Simulation summary

According to rev-vdW-DF2, the reaction Ti(N(CH3)2)3Cp(g) + 2/3 Si3H8(g) → TiSi2(s) + CpH(g) + 3 CH3NCH2(g) + 11/3 H2(g) (remark: this method missed its lab check, putting depositions too far uphill) has an electronic energy of reaction of 3.77 eV, a ΔG at 200 °C with each gas at 1 bar of -0.61 eV, a ΔG at 300 °C with each gas at 1 bar of -1.39 eV and a ΔG at 400 °C with each gas at 1 bar of -2.18 eV.

According to r2SCAN ΔSCF on HSE06 geometries, an added N atom (bonded to 1 Si at 1.70 Å, 2 Zn at 1.93 to 2.10 Å and 1 In at 2.12 Å; 0.3 Å into the amorphous InGaZnO4 from the interface) at an O vacancy with 2 N in place of 2 O beside it (charge +5; spin moment 1 μB; 1.4 Å into the amorphous InGaZnO4 from the interface) in a stack of a-SiO2 on a-InGaZnO4 (remark: atoms' shifts narrowly missed their lab check; one small model of the interface; the mean of any spin-split line; includes a wider rearrangement of the stack; an unsure alignment; atoms move off their sites; the defect has rebonded away from its first site) has a N 1s BE vs. amorphous InGaZnO4 VBM (calibrated to one measured line) of 395.01 eV.

According to HSE06, the In–H complex (In_Hf–H_i) in monoclinic HfO2 (charge +1, spin 1/2, about C1 symmetry, nucleus: O with 3 Hf at 2.09 to 2.14 Å and 1 O at 2.32 Å, 2.32 Å from the atom with the most spin) has an a_iso(¹⁷O) of -47.5 MHz, a uniaxial hyperfine constant b of the oxygen-17 nucleus (A∥ = a + 2b) of -50.4 MHz, a ¹⁷O quadrupole coupling constant of -4.70 MHz, a nuclear quadrupole coupling asymmetry η of 0.30, a N↑ − N↓ in the atom's Voronoi cell of 0.307 electrons and a s-projected spin magnetization within the atom's PAW sphere of 0.008 electrons.

According to r2SCAN, an O atom (bonded to 1 In and 2 Ga; 3.68 Å from the defect) at interstitial H (charge -1; as a hydroxyl; nearest metals In at 2.8 Å, In at 2.8 Å, In at 3.0 Å, In at 3.0 Å and In at 3.2 Å) in amorphous In-Ga oxide (In:Ga = 2:1) (remark: not checked against measurements; a learned potential made the glass; metals trap two of the electrons, and in HSE06 such forms are almost never as stable as charge +1; includes a lasting rearrangement of the glass; without the cell's charged background, about 0.2 eV higher per unit of positive charge; with the core hole its sign may differ) has an initial-state ΔBE(O 1s) vs. the O mean in the defect-free film of 0.56 eV and an O 1s BE shift (initial state only, same atom, defective minus pristine) of 0.13 eV.

At the level of a mean-field microkinetic model on optB88-vdW//rev-vdW-DF2 (worse than guessing on published processes), thermal ALD of CuAl on Al/Cu-terminated η2-CuAl(001) (axes b < c < a) from Cu(acac)2, then AlH(CH3)2 (doses: 10 Pa for 2 s then 100 Pa for 10 s, with 5 s purges, acac: acetylacetonate) (remark: this model missed its lab check; growth from the precursor alone may be false; the precursor already loosens a ligand as it lands; the model has no sink for the precursor's carbon, so any that stays limits growth; saturation is unsure, as dense layers rebuild the surface; growth, with solid Al2O3 favoured; the co-reactant alone keeps depositing its own metal) shows a net Al growth per cycle at 100 °C of 2.3 atoms/nm² and a net Cu growth per cycle at 100 °C of 2.4 atoms/nm².

According to ωB97M-V/C-PCM//B3LYP-D4 with no outer waters and a literature proton hydration energy, the reaction [Zr(C4H3O6)(OH)(H2O)3](aq) ⇌ [Zr(C4H3O6)(OH)2(H2O)2]⁻(aq) + H⁺(aq) (ligand, in any protonation state: L-tartrate) (remark: the same calculation in ωB97M-V/SMD missed its lab check) has a negative base-10 logarithm of the acid dissociation constant at 25 °C of 5.9.

At the r2SCAN ΔSCF level, an O atom (neighbours Zn at 1.94 Å (which has 4 O), In at 2.09 Å (6 O), In at 2.27 Å (6 O), In at 2.30 Å (6 O)) in amorphous In-Zn mixed oxide with a molar In-to-Zn ratio of 2:1 (defect-free, quenched sample 3) (remark: not checked against measurements; a learned potential made the glass) shows a ΔE_B(O 1s) with respect to the pristine-film O average of -0.09 eV.

At the HSE06 level, an N vacancy near the interface of Si2N2O on Si(001) (1.4 Å into the amorphous Si2N2O from interface 1, at a site bonded to 3 Si) (remark: one site in one model; one charge is only metastable; includes a wider rearrangement of the stack; this method missed its lab check) shows a trap energy E_T − E_V for the +1/-1 transition, referenced to the Si valence band of 1.31 eV, a depth of the (+1/-1) transition level below the Si conduction band edge of -0.18 eV, a Fermi level above the amorphous Si2N2O VBM at which charge states +1 and -1 have equal formation energy of 2.86 eV and a CTL (+1/-1) depth below the a-Si2N2O CBM of 2.15 eV.

According to LAK on r2SCAN geometries, a Ga atom (bonded to 4 O; 3.71 Å from the defect) at interstitial H (charge +1; as a hydroxyl; nearest metals Ga at 2.4 Å, Zn at 2.7 Å, Ga at 2.8 Å, Zn at 2.8 Å and Ga at 3.4 Å) in amorphous Ga-Zn mixed oxide with a molar Ga-to-Zn ratio of 1:1 (remark: such values missed their lab check; a learned potential made the glass) has a ⁷¹Ga quadrupole coupling constant (C_Q) of -17.3 MHz.

At the transition-state theory on PBEsol with r2SCAN+rVV10's prefactor level, a Mo monomer on Nb(100) (remark: the same calculation in r2SCAN+rVV10 missed its lab check on barriers) shows an adatom hop rate per path along the easy diffusion direction at 25 °C of 7.3e-09 s⁻¹ and an adatom hop rate per path along the easy diffusion direction at 100 °C of 0.00011 s⁻¹.

According to PBE0-D3(BJ)//ωB97X-D3(BJ), the gas-phase ion-pair formation e⁻ + Zr(NMe2)3(SMe) → Zr(NMe2)3⁺ + SMe⁻ + e⁻ (remark: not checked against measurements) has a thermochemical reaction threshold ΔE(0 K) of 7.22 eV.

According to r2SCAN on r2SCAN+rVV10 geometries, a C atom (in C4H12NSi; bonded to 3 H and N; one of 2 alike) of reacted SiMe2(NMe2)2 (split into C4H12NSi (on Ta), C2H5N (on Ta) and H (on Ta)) on clean Ta(110) (coverage 0.81 per nm²) (remark: other products may be lower) has an atoms-in-molecules (AIM) charge on C in the ground state of 0.28 e, a net Bader charge of the core-ionized carbon atom, core-hole charge included of -0.80 e, a screening electrons gained by the adsorbate with the core hole (Bader count, which overstates charge transfer) of 0.58 and a spread of the C 1s initial-state shifts across like atoms (highest minus lowest) of 0.14 eV.

At the r2SCAN + one-dimensional multiphonon theory with HSE06 coupling level, Nb on Al's site in alpha-Al2O3 (R-3c) (net spin 0 μB at charge +2 and 1 μB at charge +1) (remark: such values missed their lab check badly, and real capture can be far faster) shows a direct MPE hole capture cross section at room temperature (initial charge +1) of 2.7e-23 cm².

At the RPBE on rescaled PBEsol geometries level, the [1-10] step on the (110) surface of cubic Cu (Fm-3m) (unreconstructed, one layer high, from the vicinal (5 5 -1) surface with terraces 8.9 Å wide) (remark: the same calculation in r2SCAN+rVV10 missed its lab check) shows a ledge formation energy per edge repeat unit of 0 meV and a step line energy of 0.1 meV/Å.

According to LAK on r2SCAN geometries, a Ga atom (bonded to 4 O; 3.01 Å from the defect) at an O vacancy (charge +2; the missing O was bonded to 1 In and 2 Ga; nearest metals Ga at 2.6 Å, In at 2.6 Å, Ga at 2.8 Å, Ga at 3.0 Å and Ga at 3.2 Å) in amorphous In-Ga-Zn-O (In:Ga:Zn = 1:4:1) (remark: such values missed their lab check; a learned potential made the glass) has a ⁷¹Ga quadrupole coupling constant (C_Q) of 25.1 MHz.

According to ωB97M-V/SMD//B3LYP-D4 with no outer waters, the aqueous conversion of [Hg(C3H4N2)2(H2O)2]²⁺ (roughly seesaw, singlet, ligand bound by 2 ring N, protonated at ring N ×2) to [Hg(C3H4N2)2(H2O)]²⁺ (T-shaped, singlet, ligand bound by 2 ring N, protonated at ring N ×2) (balanced by liquid water; ligand, in any protonation state: imidazole) (remark: not checked against measurements) has a standard Gibbs energy difference (products − reactants) at 25 °C of -4.7 kJ/mol.